Calculated properties

* hexagonal In₃CoSc₃Ge₂ [P6̄2m], (101̄0) face, 18.2 Å thick film: LDA (remark: doubtful: it includes the strain energy of another functional's geometry) E_surf 1.17 J/m2
* Au5Ag2Cu [I4/mmm], (100) surface, 10.0 Å film: HISS (remark: doubtful: it includes the strain energy of another functional's geometry) E_surf 1.03 J/m2
* monoclinic Co₁₆MoFe [C2/m]: EAM (force field) bulk modulus 166 GPa
* monoclinic BiIn₂SbTe₄ [P2/m], neutral In-on-Bi antisite, pure-element reservoirs, 32-atom supercell: r2SCAN (remark: doubtful) formation energy E_f -0.55 eV
* ZnMoO4 [P2/c], (001) surface, 9.7 Å film: r2SCAN E_surf 0.83 J/m2
* orthorhombic ordered W₀.₂₅Mo₁.₇₅N [Pmm2], neutral vacancy on the Mo sublattice (site 4 of 7), supercell of 24 atoms: LDA DOS within ~0.4 eV of EF 0.571 states/eV per atom
* tetragonal ZnLaCa [I4mm], (110) face, 10.2 Å thick film: SG4 theoretical energy gap 0.00 eV
* monoclinic CdMgSeTe [Cc], (010) face, 17.6 Å thick film: HSE06 theoretical minimum direct band gap 2.580 eV
* monoclinic Al₃Ga₂In₂N₇ [Cm], B substitutional on Al (site 3 of 3), 1 out of 6: DD-r²SCANH theoretical widest DOS gap near the Fermi level EF 3.119 eV, theoretical occupied-unoccupied gap 3.119 eV
* TaMnPt2 [I4/mmm], (100) surface, 3.9 Å film: LDA workfunction 5.04 eV
* monoclinic RuTaTi₄ [C2/m], (010) face, 4.5 Å thick film: HSE06 DOS within ~0.2 eV of EF 0.999 states/eV per atom
* rhombohedral SnGeSi₁₂ [R3m], neutral O interstitial, pure-element reservoirs, 56-atom supercell: PBEsol formation energy E_f -2.77 eV
* AgAlSSe [I212121]: LDA theoretical widest DOS gap near the Fermi level EF 1.363 eV, theoretical occupied-unoccupied gap 1.363 eV
* triclinic Fe₂Si₈As₃P₅ [P1]: r2SCAN V/N 16.6 Å³ per atom
* tetragonal SnGaIr₂Ba [P4/nmm], (100) face, 8.9 Å thick film: vdW-DF3-opt1 (remark: doubtful: it includes the strain energy of another functional's geometry) E_surf 1.13 J/m2
* tetragonal NiCoCaGe₂ [I4̄m2]: LDA DOS within ~0.4 eV of EF 0.733 states/eV per atom, spin polarization near the Fermi level -1.46 %, maximum atom-resolved spin moment 0.255 μ_B
* rhombohedral La₅NS₄ [R3̄m], (112̄0) face, 7.9 Å thick film: r2SCAN avg. NN distance rNN 2.709 Å, slab thickness between the outermost nuclei 6.341 Å, min. internuclear distance 2.318 Å
* hexagonal Pd₂AsTe [P6̄m2], (112̄0) face, 6.0 Å thick film: r²SCAN+SOC E_surf 0.58 J/m2
* MnTa, slab cut parallel to the (110) plane, ~13 Å thick, outermost Mn replaced by Ru: r2SCAN DOS within ~0.2 eV of EF 0.422 states/eV per atom
* triclinic InTeH [P1]: r²SCAN+D3(BJ) theoretical widest DOS gap near the Fermi level EF 1.712 eV, theoretical occupied-unoccupied gap 1.712 eV
* orthorhombic Ag₈VTi₅ [Cmmm]: PBEsol (remark: not the ground state) formation energy per atom 0.04 eV per atom
* hexagonal IrBa₃C₃N₃ [P6₃/m]: TM theoretical energy gap 0.49 eV
* Hg2NiTeO6 [R-3], neutral O vacancy, 40-atom cell: PBEsol (remark: not the ground state; doubtful: the moment doesn't fit the electron count, so bands are partly filled on this k-mesh) DOS within ~0.4 eV of EF 0.152 states/eV per atom, spin polarization near the Fermi level -55.65 %, total magnetic moment per cell 7.895 μ_B, maximum atom-resolved spin moment 1.542 μ_B
* RaPo3 [P4/mbm], (100) surface, 4.1 Å film: r2SCAN E_surf 0.33 J/m2